First-principles data

| compound | space group | system | theory | volume per atom [Å³ per atom] |
|---|---|---|---|---|
| MgB2Se2S2 | Cm | - | DFT-LDA | 18 |
| Ru2Cu3 | I4/mmm, no. 139 | - | HSE06 hybrid DFT | 13 |
| Mg6TeS5 | Cm | - | r2SCAN+D3(BJ) | 25 |
| Ba2Sr2P2O | I4/mmm | +2% biaxial strain in the (001) plane | r2SCAN meta-GGA | 29 |
| ZrRhBi | F-43m | -1% biaxial strain in the (001) plane | optB88-vdW | 22 |
| Pd3Au | I4/mmm, no. 139 | at 8 GPa | r2SCAN meta-GGA | 15 |
| Mg5Si | P-62m, no. 189 | - | PET-MAD-S 1.6 (machine-learned potential) | 21 |
| LuScTe2BrCl | Pmm2, no. 25 | -1.5% biaxial strain in the (001) plane | r2SCAN+rVV10 | 30 |
| WNb3Se4Te4 | P3m1 | - | rVV10 | 25 |
| NbTiSi2 | Pmn2_1, no. 31 | - | r2SCAN meta-GGA | 15 |
| SrCuO2 | Cmcm | at 7.5 GPa | HSE06 hybrid DFT | 13 |
| Cd2ZrO4 | Imma, no. 74 | - | vdW-DF | 15 |